strontium monoxide (space group P63/mmc, no. 194) (under biaxial strain of +2% in the (11-20) plane) was studied in PBEsol, where its effective mass of electrons equals 0.33 mₑ. Measurements on unstrained SrO (Fm-3m) find an electron mass of 0.77 m_e (polaron, Hall mobility). Within PET-OMat-S (machine-learned potential), Nb2Ir5Al (space group Pmmm) is found to have a Hill-averaged shear modulus G_H of 115.5 GPa, an E_VRH of 301.1 GPa, a Voigt-Reuss-Hill Poisson ratio ν_VRH of 0.304, a longitudinal sound speed in the polycrystalline material of 5.066 km s⁻¹, a transverse sound velocity v_t of the polycrystalline aggregate of 2.690 km s⁻¹ and a Θ_D (elastic) of 360.8 K. ScRuZn5 (space group P4/mmm, no. 123) (ε_biax = +2.4% in the (001) plane, all other strains zero) was studied in HSE06, where its calculated bandgap equals 0.00 eV. TiFe2In (space group P4/mmm) (spins up-up-down-down) was studied in r2SCAN, where its magnetic moment per atom equals 0.00 Bohr magnetons per atom.